Simulation summary

Task: estimate the DFT (r2SCAN) result for TaWC [P3m1].
Answer: imaginary part of the interband dielectric function at 3 eV 17 and imaginary part of the interband dielectric function at 5 eV 13

Q: What does r2SCAN+rVV10 give for Sr₂Ag₄GeSb₃ [P4̄m2]?
A: The imaginary part of the interband dielectric function at 0.5 eV is 87, the imaginary part of the interband dielectric function at 0.75 eV is 32, the imaginary part of the interband dielectric function at 1 eV is 22, the imaginary part of the interband dielectric function at 1.25 eV is 13, the imaginary part of the interband dielectric function at 1.5 eV is 9.3 and the imaginary part of the interband dielectric function at 2 eV is 11.

Q: What does DFT (r2SCAN) give for Zr₂SiAsS₂ [P4̄m2]?
A: The imaginary part of the interband dielectric function at 3 eV is 12 and the imaginary part of the interband dielectric function at 5 eV is 13.

Q: What does DFT (r2SCAN) give for MgAg₂In₂ [P3̄m1]?
A: The imaginary part of the interband dielectric function at 3 eV is 12 and the imaginary part of the interband dielectric function at 5 eV is 2.2.

Q: What does DFT (r2SCAN) give for ordered Sr₀.₇₅Ca₀.₂₅ [Pm3̄m]?
A: The imaginary part of the interband dielectric function at 3 eV is 2.2 and the imaginary part of the interband dielectric function at 5 eV is 1.6.

Q: What does r2SCAN+rVV10 give for Ba₂PtBi₃ [Fmmm]?
A: The imaginary part of the interband dielectric function at 0.5 eV is 24, the imaginary part of the interband dielectric function at 0.75 eV is 17, the imaginary part of the interband dielectric function at 1 eV is 13, the imaginary part of the interband dielectric function at 1.25 eV is 15, the imaginary part of the interband dielectric function at 1.5 eV is 15 and the imaginary part of the interband dielectric function at 2 eV is 17.

Q: What does DFT (r2SCAN) give for La₂Rh₄PdSb₃ [P4̄m2]?
A: The imaginary part of the interband dielectric function at 0.5 eV is 52, the imaginary part of the interband dielectric function at 0.75 eV is 38, the imaginary part of the interband dielectric function at 1 eV is 32, the imaginary part of the interband dielectric function at 1.25 eV is 24, the imaginary part of the interband dielectric function at 1.5 eV is 22 and the imaginary part of the interband dielectric function at 2 eV is 15.

Task: estimate the DFT (r2SCAN) result for Ni₃PdZn₄ [R3̄m].
Answer: imaginary part of the interband dielectric function at 0.5 eV 35, imaginary part of the interband dielectric function at 0.75 eV 21, imaginary part of the interband dielectric function at 1 eV 17, imaginary part of the interband dielectric function at 1.25 eV 17, imaginary part of the interband dielectric function at 1.5 eV 17 and imaginary part of the interband dielectric function at 2 eV 13